Calculated properties

According to r2SCAN+rVV10, NiRu2Mo(100) surface (Imm2) (t_film = 5.4 Å) (remark: doubtful: it includes the strain energy of another functional's geometry) has a γ_surf of 3.22 J m⁻².
At the r2SCAN+SOC level, MoTaN(11-20) surface (R3m) (t_film = 4.4 Å) (remark: doubtful: it includes the strain energy of another functional's geometry) shows a γ_surf of 2.69 J m⁻².
According to MACE-MPA-0 (machine-learned potential), AuSrAs(110) surface (I41md) (t_film = 12.4 Å) has a γ_surf of 0.58 J m⁻².
At the DFT-r2SCAN level, RhRuZr4(101) surface (P4/mmm) (t_film = 9.4 Å) shows a γ_surf of 2.04 J m⁻².
At the DFT-HSE06 level, W5Ta2(0001) surface (R-3m) (t_film = 12.9 Å) (remark: doubtful: it includes the strain energy of another functional's geometry) shows a γ_surf of 3.85 J m⁻².
According to DFT-r2SCAN, Ni5Fe3(11-20) surface (R3m) (t_film = 4.9 Å) has a γ_surf of 2.37 J m⁻².
According to r2SCAN+rVV10, the (11-20) surface of Sc2GeTe (P63/mmc) (4.0 Å film) (remark: doubtful: it includes the strain energy of another functional's geometry) has a γ_surf of 1.07 J m⁻².
At the DFT-r2SCAN level, the (100) surface of SrIn2I4 (C2/m) (12.2 Å film) shows a γ_surf of 0.05 J m⁻².
At the DFT-PBEsol level, Rh4MnTi5(101) surface (P4/mmm) (t_film = 5.8 Å) shows a γ_surf of 2.70 J m⁻².
At the PET-MAD-S 1.6+D3(BJ) (machine-learned potential) level, AlInSbAs(11-20) surface (P3m1) (t_film = 13.0 Å) shows a γ_surf of 0.66 J m⁻².
According to DFT (LDA), dicopper tin trisulfide(110) surface (Cmc21) (t_film = 11.4 Å) (remark: doubtful: it includes the strain energy of another functional's geometry) has a γ_surf of 0.56 J m⁻².
According to DFT-r2SCAN, Cu3Ag2(100) surface (P4/mmm) (t_film = 9.8 Å) has a γ_surf of 1.39 J m⁻².
At the DFT-PBEsol level, the (010) surface of B3PAsSb (Cm) (6.8 Å film) shows a γ_surf of 1.54 J m⁻².
According to DFT (LDA), the (100) surface of Ti2RhSi2 (P4/mbm) (9.1 Å film) (remark: doubtful: it includes the strain energy of another functional's geometry) has a γ_surf of 2.61 J m⁻².
According to MACE-MPA-0 (machine-learned potential), the (10-10) surface of BaPd2Au (R-3m) (8.0 Å film) has a γ_surf of 0.84 J m⁻².
At the WC level, In2CdCu2Se5(010) surface (Cm) (t_film = 8.3 Å) (remark: doubtful: it includes the strain energy of another functional's geometry) shows a γ_surf of 0.47 J m⁻².
According to rVV10, MgLiCl2Br(010) surface (P21/m) (t_film = 11.3 Å) (remark: doubtful: it includes the strain energy of another functional's geometry) has a γ_surf of 0.35 J m⁻².
According to SG4, Al4Mo2Sc(101) surface (I4/mmm) (t_film = 8.2 Å) (remark: doubtful: it includes the strain energy of another functional's geometry) has a γ_surf of 2.04 J m⁻².
At the mBEEF level, AlTiLaGe2(100) surface (I-4m2) (t_film = 10.2 Å) (remark: doubtful: it includes the strain energy of another functional's geometry) shows a γ_surf of 1.37 J m⁻².
At the DFT-r2SCAN level, Zn2BeSeTe2(11-20) surface (P3m1) (t_film = 8.2 Å) shows a γ_surf of 0.32 J m⁻².
According to DFT-r2SCAN, HgBa2AsSb(010) surface (P21/m) (t_film = 14.1 Å) has a γ_surf of 0.60 J m⁻².
According to MACE-MPA-0 (machine-learned potential), CoFe4(10-10) surface (P-3m1) (t_film = 8.4 Å) has a γ_surf of 2.12 J m⁻².
According to SevenNet-l3i5 (machine-learned potential), GaZnRhIr(110) surface (F-43m) (t_film = 4.2 Å) has a γ_surf of 1.51 J m⁻².
At the DFT-r2SCAN level, Pd5V(010) surface (Cmmm) (t_film = 17.1 Å) shows a γ_surf of 1.50 J m⁻².